Y4As3Bi (Cmmm)
functional: MS-PBEl
density of states within about 0.2 eV of the Fermi level: 0.108 states/eV per atom

Zr3AlO (Cmcm), +1% equibiaxial strain in (001)
functional: DFT (LDA)
density of states within about 0.2 eV of the Fermi level: 0.586 states/eV per atom

NbIrCuAl5 (P3m1)
functional: DFT-HSE06
density of states within about 0.2 eV of the Fermi level: 0.334 states/eV per atom

HfNiSi2 (Pmn21)
functional: HISS+SOC
density of states within about 0.2 eV of the Fermi level: 0.192 states/eV per atom

BaFeGeO6 (P312), at the lattice parameters of BaRuGeO6
functional: DFT-r2SCAN
remark: doubtful
density of states within about 0.2 eV of the Fermi level: 0.708 states/eV per atom

CrO (P42/mmc)
functional: PBEsol+SOC
remark: not the ground state
density of states within about 0.2 eV of the Fermi level: 0.583 states/eV per atom
largest spin moment on one atom: 2.998 μB
largest orbital moment on one atom, in size: 0.023 μB

Ti3Ta5 (P4/mmm)
functional: DFT-PBEsol
density of states within about 0.2 eV of the Fermi level: 1.870 states/eV per atom

LaSb (P4/mmm)
functional: DFT-PBEsol
remark: doubtful
density of states within about 0.2 eV of the Fermi level: 0.482 states/eV per atom
mean Fermi velocity: 3.803 10⁵ m/s